DFT results

Li$_5$PTe (P4/mmm), constrained to the Li$_5$PSe lattice; HSE12; theoretical band gap: 2.03 eV
La$_2$AgGa (Fm$\bar{3}$m); SG4; formation energy per atom: -0.39 eV per atom
Zn2In2GaGe (P1), -0.8% biaxial strain in the (001) plane; HISS+SOC; theoretical band gap: 0.00 eV
WTeO$_6$ (P3); DFT-PBEsol (remark: doubtful: two programs disagree under PBEsol); directional harmonic mean hole mass ⟨1/m$_h$*⟩⁻¹: 4.739 m0